Simulation summary

PBE0-D3(BJ) gives the gas-phase reaction BF3 → BF2 + F a B-F internuclear distance to the outgoing ligand in the undissociated reactant of 1.311 Å, a summed Wiberg-Mayer bond order to the departing ligand of 0.97, a k_rel (relaxed force constant) of the bond undergoing dissociation of 722 N/m, a Bader fragment charge of the leaving ligand before dissociation of -0.83 e and a vertical electronic dissociation energy (unrelaxed fragments) of 701 kJ/mol.

transition-state theory with Eckart tunneling on r2SCAN-D4//ωB97X-D3(BJ) predicts that the gas-phase reaction MoCl5 + Si(NH2)(OSiH3)3 → Mo(NHSi(OSiH3)3)Cl4 + HCl (second reactant: a molecular model of an amino group on oxide; surface modeled: silicon oxynitride) (remark: not checked against measurements) has a log10 k at 100 °C (high-pressure limit, k in cm³ molecule⁻¹ s⁻¹) of -18.1, a log10 k at 200 °C (high-pressure limit, k in cm³ molecule⁻¹ s⁻¹) of -17.9, a log10 k at 300 °C (high-pressure limit, k in cm³ molecule⁻¹ s⁻¹) of -17.7 and a log10 k at 400 °C (high-pressure limit, k in cm³ molecule⁻¹ s⁻¹) of -17.6.